Relaxed structures from a DFT study of Si on Ga's site next to Zn on Ga's site in GaN (P63mc)

They can include metastable forms, forms that only their symmetry keeps from distorting, and reference structures, such as a clean host or a free molecule. Many lattices were held, and may come from another functional. Learned potentials proposed many of the starting structures, and made any amorphous part.

A supercell with the defect (34 Ga, 36 N, 1 Si and 1 Zn atoms), relaxed in r2SCAN:
72
Lattice="-7.9599 2.7574 5.1846 7.9599 -2.7574 5.1846 4.7759 8.2721 5.1846" pbc="T T T"
N -0.01 1.832 1.954
Ga -1.602 0.921 2.6
Ga 1.601 0.937 2.567
N 6.354 -1.838 4.544
N 1.581 0.913 4.527
N -3.133 3.652 4.517
N 0.019 3.674 4.548
N -1.621 0.91 4.554
N 4.78 0.917 4.561
N 3.202 3.702 4.556
Ga 4.763 -0.919 5.184
Ga -0.009 1.834 5.182
Ga 3.179 1.843 5.18
Ga 6.382 1.819 5.184
Ga -3.201 1.874 5.186
Ga -1.597 4.581 5.18
Ga 1.599 4.598 5.191
Ga 4.8 4.583 5.194
Ga 3.199 7.367 5.19
N 6.361 7.352 6.968
N 4.758 -0.931 7.143
N -3.186 1.84 7.135
N 0.006 1.828 7.144
N 3.17 1.833 7.145
N 6.374 1.837 7.132
N -1.588 4.589 7.14
N 1.589 4.603 7.138
N 4.786 4.59 7.135
N 7.96 4.598 7.139
N 0.001 7.367 7.145
N 3.187 7.353 7.136
N -4.776 4.597 7.203
Ga 7.962 6.438 7.747
Ga -1.594 0.922 7.775
Ga 1.592 0.899 7.794
Ga 4.777 0.922 7.786
Ga 7.964 0.919 7.779
Ga -3.194 3.688 7.782
Ga 0.005 3.673 7.776
Ga 3.181 3.678 7.794
Ga 6.371 3.667 7.787
Ga 9.558 3.674 7.776
Ga -4.776 6.425 7.775
Ga -1.591 6.427 7.766
Ga 1.59 6.436 7.781
Ga 4.773 6.426 7.754
Ga -0.021 9.203 7.777
N 0.018 3.646 9.731
N 3.177 3.731 9.713
N 6.378 3.676 9.738
N 9.578 3.685 9.732
N -1.582 6.423 9.723
N 4.786 6.443 9.702
N 7.947 6.44 9.698
N 1.57 6.468 9.736
N 1.525 0.725 9.758
N -3.056 9.245 9.784
N -0.148 9.27 9.781
Ga 0.005 1.807 10.373
Zn 3.188 1.831 10.379
Ga 1.601 4.597 10.366
Ga 4.764 4.588 10.36
Ga 7.965 4.602 10.364
Ga 3.187 7.347 10.369
Ga -0.023 7.362 10.378
Ga 6.364 7.357 10.355
Si -1.608 10.118 10.36
N 1.592 4.6 12.324
N 4.779 4.606 12.331
N 3.199 7.346 12.334
N 6.366 7.35 12.298
Ga 4.796 6.437 12.961

A supercell with the defect (34 Ga, 36 N, 1 Si and 1 Zn atoms), relaxed in HSE06:
72
Lattice="-7.9599 2.7574 5.1846 7.9599 -2.7574 5.1846 4.7759 8.2721 5.1846" pbc="T T T"
N -0.01 1.832 1.955
Ga -1.602 0.921 2.6
Ga 1.601 0.939 2.567
N 6.353 -1.838 4.545
N 1.582 0.913 4.528
N -3.125 3.648 4.515
N 0.021 3.674 4.549
N -1.62 0.91 4.554
N 4.781 0.916 4.563
N 3.203 3.703 4.559
Ga 4.763 -0.92 5.183
Ga -0.009 1.834 5.181
Ga 3.18 1.843 5.179
Ga 6.381 1.818 5.185
Ga -3.199 1.875 5.186
Ga -1.595 4.581 5.179
Ga 1.6 4.598 5.19
Ga 4.801 4.582 5.195
Ga 3.197 7.368 5.19
N 6.361 7.351 6.97
N 4.758 -0.932 7.144
N -3.186 1.839 7.136
N 0.005 1.828 7.144
N 3.17 1.832 7.146
N 6.375 1.837 7.133
N -1.588 4.59 7.142
N 1.588 4.604 7.138
N 4.786 4.591 7.135
N 7.961 4.597 7.139
N 0 7.367 7.145
N 3.186 7.353 7.136
N -4.775 4.597 7.213
Ga 7.963 6.436 7.746
Ga -1.594 0.922 7.775
Ga 1.591 0.897 7.79
Ga 4.778 0.921 7.785
Ga 7.964 0.919 7.779
Ga -3.193 3.688 7.783
Ga 0.005 3.672 7.775
Ga 3.18 3.678 7.793
Ga 6.371 3.667 7.786
Ga 9.558 3.673 7.775
Ga -4.775 6.426 7.776
Ga -1.592 6.427 7.766
Ga 1.589 6.436 7.78
Ga 4.771 6.425 7.753
Ga -0.022 9.204 7.775
N 0.018 3.646 9.731
N 3.177 3.739 9.711
N 6.378 3.677 9.738
N 9.578 3.685 9.733
N -1.583 6.423 9.724
N 4.786 6.445 9.702
N 7.947 6.44 9.698
N 1.569 6.469 9.736
N 1.52 0.723 9.756
N -3.058 9.243 9.784
N -0.147 9.27 9.782
Ga 0.002 1.806 10.373
Zn 3.19 1.831 10.379
Ga 1.601 4.597 10.365
Ga 4.765 4.59 10.358
Ga 7.964 4.602 10.363
Ga 3.186 7.348 10.367
Ga -0.024 7.36 10.378
Ga 6.363 7.357 10.353
Si -1.609 10.117 10.359
N 1.592 4.6 12.325
N 4.779 4.607 12.332
N 3.199 7.346 12.335
N 6.366 7.349 12.298
Ga 4.796 6.438 12.958

A supercell with the defect (34 Ga, 36 N, 1 Si and 1 Zn atoms), relaxed in PBEsol:
72
Lattice="-7.9599 2.7574 5.1846 7.9599 -2.7574 5.1846 4.7759 8.2721 5.1846" pbc="T T T"
N -0.01 1.833 1.954
Ga -1.601 0.921 2.6
Ga 1.602 0.939 2.568
N 6.354 -1.837 4.544
N 1.582 0.914 4.528
N -3.135 3.653 4.518
N 0.019 3.675 4.548
N -1.619 0.91 4.553
N 4.78 0.917 4.56
N 3.202 3.701 4.556
Ga 4.763 -0.919 5.184
Ga -0.009 1.834 5.182
Ga 3.18 1.843 5.18
Ga 6.381 1.819 5.185
Ga -3.199 1.875 5.186
Ga -1.598 4.581 5.18
Ga 1.599 4.597 5.191
Ga 4.799 4.582 5.195
Ga 3.197 7.367 5.19
N 6.362 7.352 6.976
N 4.759 -0.931 7.143
N -3.186 1.84 7.135
N 0.005 1.829 7.143
N 3.171 1.833 7.144
N 6.374 1.837 7.132
N -1.589 4.59 7.14
N 1.589 4.603 7.138
N 4.786 4.59 7.135
N 7.961 4.597 7.139
N 0 7.367 7.144
N 3.186 7.353 7.136
N -4.776 4.597 7.201
Ga 7.964 6.437 7.749
Ga -1.593 0.922 7.775
Ga 1.592 0.9 7.792
Ga 4.778 0.922 7.786
Ga 7.964 0.92 7.78
Ga -3.194 3.689 7.782
Ga 0.004 3.673 7.776
Ga 3.181 3.678 7.795
Ga 6.371 3.668 7.787
Ga 9.558 3.673 7.776
Ga -4.775 6.425 7.775
Ga -1.592 6.427 7.767
Ga 1.59 6.436 7.781
Ga 4.772 6.426 7.756
Ga -0.02 9.203 7.776
N 0.017 3.648 9.73
N 3.177 3.727 9.714
N 6.378 3.676 9.738
N 9.577 3.684 9.732
N -1.583 6.423 9.723
N 4.785 6.442 9.703
N 7.948 6.44 9.699
N 1.571 6.467 9.735
N 1.527 0.735 9.756
N -3.063 9.242 9.781
N -0.14 9.267 9.778
Ga 0.004 1.808 10.374
Zn 3.188 1.831 10.38
Ga 1.602 4.595 10.366
Ga 4.764 4.587 10.36
Ga 7.964 4.601 10.365
Ga 3.187 7.347 10.368
Ga -0.022 7.359 10.378
Ga 6.363 7.357 10.355
Si -1.607 10.118 10.359
N 1.592 4.599 12.324
N 4.779 4.606 12.33
N 3.198 7.346 12.334
N 6.366 7.35 12.299
Ga 4.796 6.438 12.959

A supercell with the defect (34 Ga, 36 N, 1 Si and 1 Zn atoms), relaxed in RPBE:
72
Lattice="-7.9599 2.7574 5.1846 7.9599 -2.7574 5.1846 4.7759 8.2721 5.1846" pbc="T T T"
N -0.011 1.833 1.954
Ga -1.602 0.921 2.601
Ga 1.601 0.936 2.566
N 6.354 -1.837 4.544
N 1.581 0.913 4.526
N -3.135 3.653 4.516
N 0.019 3.674 4.549
N -1.622 0.909 4.555
N 4.78 0.917 4.561
N 3.202 3.703 4.556
Ga 4.762 -0.92 5.184
Ga -0.011 1.833 5.182
Ga 3.178 1.844 5.178
Ga 6.382 1.818 5.184
Ga -3.203 1.874 5.185
Ga -1.598 4.58 5.18
Ga 1.599 4.598 5.191
Ga 4.801 4.583 5.194
Ga 3.2 7.367 5.19
N 6.361 7.352 6.969
N 4.758 -0.932 7.143
N -3.186 1.84 7.135
N 0.007 1.828 7.144
N 3.169 1.834 7.143
N 6.375 1.837 7.131
N -1.588 4.589 7.14
N 1.589 4.603 7.138
N 4.786 4.59 7.135
N 7.961 4.598 7.139
N 0.001 7.368 7.145
N 3.187 7.352 7.136
N -4.776 4.597 7.202
Ga 7.961 6.438 7.747
Ga -1.594 0.922 7.775
Ga 1.593 0.9 7.794
Ga 4.777 0.922 7.784
Ga 7.964 0.919 7.78
Ga -3.194 3.688 7.782
Ga 0.005 3.673 7.775
Ga 3.181 3.678 7.794
Ga 6.372 3.667 7.788
Ga 9.558 3.674 7.776
Ga -4.776 6.426 7.774
Ga -1.591 6.427 7.765
Ga 1.591 6.436 7.781
Ga 4.774 6.426 7.755
Ga -0.021 9.204 7.779
N 0.019 3.646 9.73
N 3.176 3.728 9.714
N 6.379 3.676 9.74
N 9.579 3.685 9.732
N -1.582 6.422 9.722
N 4.786 6.442 9.702
N 7.947 6.44 9.697
N 1.57 6.469 9.736
N 1.527 0.727 9.758
N -3.056 9.244 9.784
N -0.147 9.27 9.782
Ga 0.005 1.807 10.374
Zn 3.184 1.829 10.378
Ga 1.601 4.597 10.366
Ga 4.764 4.587 10.361
Ga 7.966 4.602 10.365
Ga 3.188 7.346 10.369
Ga -0.023 7.362 10.378
Ga 6.364 7.357 10.355
Si -1.607 10.117 10.36
N 1.591 4.599 12.324
N 4.779 4.607 12.331
N 3.199 7.346 12.335
N 6.367 7.35 12.298
Ga 4.797 6.438 12.963
